Calculated properties

With r2SCAN+rVV10, we obtain for the etch step (*O)3SiF + H2O(g) → (*O)2SiF(OH) + *OH (H2O breaking the Si-O back bond; biaxially strained by +4%) on α-cristobalite SiO$_{2}$(101) slab terminated by 4.9 single Si–OH groups per nm² of surface (1.76 nm² cell) (remark: the reference surface relaxed to a lower form) a highest occupied level of the slab (before the step, relative to vacuum) of -8.22 eV, a lowest unoccupied level of the slab (before the step, relative to vacuum) of -1.71 eV and a change in the cell's outward dipole (at the transition state, from the surface before the step) of 0.30 e Å.